Calculated properties

- NaInBr₃ (space group #146): r2SCAN+rVV10 conduction-band effective mass 1.40 mₑ
- Mg₅GeBr₁₂ (space group #12): r2SCAN+rVV10 conduction-band effective mass 0.78 mₑ